Calculated properties

Task: estimate the HSE06 hybrid DFT result for a peroxide-type STH defect (q = +2) in a-InGaZnO4 (on atoms within a few Å of an O site at the top of the valence band, originally bonded to Zn at 1.89 Å, Zn at 1.98 Å, Zn at 2.00 Å, Zn at 2.00 Å, Fermi level at the conduction band minimum, against the perfect film) (remark: a learned potential made the glass; not checked against measurements, and a related check on crystals missed; one site in one model).
Answer: formation energy (charge +2) 3.12 eV

Q: What does HSE06 (relaxed in HSE06) give for substitutional Cl at the O site in a-InGaZnO with In:Ga:Zn = 2:2:1 (site-averaged, EF at the CBM, relative to ½Cl2 and ½O2) (remark: a learned potential made the glass; not checked against measurements)?
A: The formation energy (charge +1) is 2.04 eV.

Q: What does HSE06 hybrid DFT give for interstitial H near the interfaces of HfO2 over SiO2 on Si(001) (0.2 Å into the Si from interface 1, the upper (001) face of Si against SiO2, bonded to 2 Si at charge +1, bonded to 1 Si at charge -1, Fermi level at the VBM of Si, against H2 molecules) (remark: one site in one model; not checked against measurements)?
A: The formation energy (charge +1) is 0.21 eV, the formation energy (charge 0) is 0.92 eV and the formation energy (charge -1) is 1.85 eV.

Q: What does DD-PBE0 give for substitutional N at the O site in a-InGaZnO with In:Ga:Zn = 3:1:2 (O position, pre-defect bond distances (Å): 1.88 (Ga), 1.98 (Zn), 2.11 (In), 2.27 (In), EC − EF = 0, ref. ½N2 and ½O2) (remark: a learned potential made the glass; not checked against measurements, and a related check on crystals missed; a single hole may be bound too weakly; one site in one model; may include the glass's own relaxation; a lower form of another sort isn't counted)?
A: The formation energy (charge 0) is 4.87 eV.

Task: estimate the r2SCAN+rVV10//rev-vdW-DF2 result for CH3CH2CHC(ads) on NiAl(110) with Al/Ni termination (remark: the same calculation in rev-vdW-DF2 missed its lab check).
Answer: formation energy (against CH4(g) and H2(g)) 3.98 eV

Task: estimate the RPBE//rev-vdW-DF2 result for CH2CHO* on W(110) (remark: the same calculation in rev-vdW-DF2 missed its lab check).
Answer: formation energy (against CH4(g), H2O(g) and H2(g)) 1.75 eV

Task: estimate the rev-vdW-DF2 result for CH3N(C)CH2CN(CH2)CH3* on Ni(111) (remark: this method missed its lab check).
Answer: formation energy (against CH4(g), NH3(g) and H2(g)) 6.27 eV

Q: What does HSE06 (relaxed in HSE06) give for substitutional Cl at the O site in a-InGaZnO with In:Ga:Zn = 5:1:3 (originally fourfold-coordinated O site, 1.99 Å to Zn, 2.08 Å to In, 2.12 Å to Zn, 2.19 Å to In, Fermi level at the bottom of the conduction band, ½Cl2 and ½O2 as references) (remark: a learned potential made the glass; not checked against measurements; one site in one model; may include the glass's own relaxation; includes a lasting rearrangement of the glass)?
A: The formation energy (charge -1) is 3.56 eV.